Simulation summary

SnNbGe₂ in P-4m2
functional: RPBE
bulk modulus: 51 GPa